compound  space group  functional  formation energy [eV per atom]
SiH  No. 164  HSE06+D3  0.07
Ag2Te3O8  No. 14  r²SCAN  -0.82
CdBeS2  I-42d  HSE06  -0.94
KNbSiO5  P21/c  r²SCAN  -2.83
Gd2MgB4O10  P21/c  r²SCAN  -3.08
Ag2GaBO4  No. 7  r²SCAN  -1.46
Ti2Ni4Pd5Zn  P4/mmm  r²SCAN  -0.44
barium hexathiohypodiphosphate  No. 14  r²SCAN+rVV10  -1.40
NaPd4Si4  No. 97  r²SCAN  -0.52
BaPd2Si2  No. 129  r²SCAN  -0.66
VP2O6  No. 15  r²SCAN+U  -2.44
TcN2  Pa-3  r²SCAN  0.36
NaGdMg2Mo6O16  No. 156  r²SCAN+U  -2.27
Hf5B12  No. 166  r²SCAN  -0.79
Ba2CaH6  No. 64  r²SCAN  -0.57
BiCu16Hg8Si7Te31I  No. 8  HSEsol  -0.21